Computed values

Q: What does r²SCAN give for a Hg atom occupying a Zn lattice site (HgZn) in zincite (zinc(II) oxide) (defect charge of 0) (remark: such values missed their lab check, which had only other elements)?
A: The initial-state Zn 2p core-level shift (CLS) in binding energy vs. pristine bulk, mean over 10 atoms 3.3 Å from the defect centre is -0.01 eV and the defect-induced change in the 2p binding energy of one zinc atom 5.2 Å from the center of the defect (initial-state model, relative to the perfect crystal) is 0.06 eV.